Simulation summary

surface-hydroxylated (0001) α-Al$_2$O$_3$ (areal density of bridging OH = 15.3 nm⁻²), O atom (bonded to C and Hf) of intact adsorbed Hf(OMe)4, adsorbed at an areal density of 0.73/nm²
functional: r²SCAN on r²SCAN+rVV10 geometries
Bader charge on O in the ground state: -1.19 e
O Bader charge (core-hole state, incl. hole charge): -0.70 e
adsorbate's uptake of Bader electrons in response to core ionisation (overstates the charge transfer): 0.14

α-quartz SiO$_2$ (P3$_2$21), defect pair of a silicon vacancy and the hydrogen interstitial, defect charge of -1
functional: DFT-r2SCAN
Bader atomic charge at a single O site (distance to defect centre: 1.3 Å): -1.54 e
Bader atomic charge at a single O site (distance to defect centre: 1.4 Å): -1.53 e
O Bader charge averaged over 2 atoms located 2.2 Å from the center of the defect: -0.81 e
Bader atomic charge at a single Si site (distance to defect centre: 2.7 Å): 3.22 e
Bader atomic charge at a single Si site (distance to defect centre: 2.8 Å): 3.20 e
Bader atomic charge at a single Si site (distance to defect centre: 3.0 Å): 3.21 e